DFT results

compound & symmetry & system & method & remark & result & lab value \\
\hline
tetragonal Cl$_{2}$CoO$_{2}$Pb$_{2}$ & I4/mmm, No. 139 & - & rev-vdW-DF2 & - & formation energy -1.13 eV per atom & - \\
PdPtCu4Zn6 & I4/mmm & - & r2SCAN & - & formation energy -0.26 eV per atom & - \\
Mn2SiGe & P21 & +1.6% biaxial strain in the (001) plane & PET-OMat-S (machine-learned potential) & - & energy relative to the unstrained cell 4.907 meV/atom; mean in-plane stress, positive in tension 3.731 GPa & - \\
monoclinic MnNi$_{5}$ & C2/m, No. 12 & - & PBEsol & - & volume 10.6 Å³ per atom & - \\
trigonal Cr$_{2}$PdTe$_{6}$ & P$\bar{3}$1m, No. 162 & +1% uniaxial strain along [11-20], other dimensions held & rev-vdW-DF2 & - & net magnetic moment 0.56 μB per atom & - \\
monoclinic Ga$_{2}$SSe$_{2}$ & C2/m, No. 12 & on the lattice of Sc2SSe2 & HSE06 & - & calculated band gap 1.12 eV & - \\
cubic O$_{2}$Si & Fd$\bar{3}$m, No. 227 & +1.5% uniaxial strain along [111] & r2SCAN & - & calculated band gap 5.96 eV & unstrained O2Si (amorphous): band gap = 8.8 eV (photoconductivity threshold taken as the gap) \\
Sr2NiWO6 & I4/m & +2% uniaxial strain along [001] & PBEsol & - & net magnetic moment 0.20 μB per atom & - \\
tetragonal InLu$_{2}$Ni$_{4}$Si$_{3}$ & P$\bar{4}$m2, No. 115 & - & HSE06 & doubtful: it includes the strain energy of another functional's geometry & formation energy -0.69 eV per atom & - \\
monoclinic Al$_{8}$Ta$_{2}$W & C2/m, No. 12 & -2% uniaxial strain along [001] & PET-MAD-S 1.6 (machine-learned potential) & - & volume 15.3 Å³ per atom & - \\
cubic AuCuHfIn & F$\bar{4}$3m, No. 216 & - & PBEsol & - & density of states within about 0.2 eV of the Fermi level 0.338 states/eV per atom; shear modulus (Hill average) 36.48 GPa; Young's modulus (Hill average) 100.9 GPa; elastic constant C11 163.5 GPa; elastic constant C12 134.6 GPa; elastic constant C44 66.53 GPa & - \\
hexagonal BaBrHO & P6$_{3}$mc, No. 186 & - & HSE12 & - & mean electron effective mass 0.37 electron masses & - \\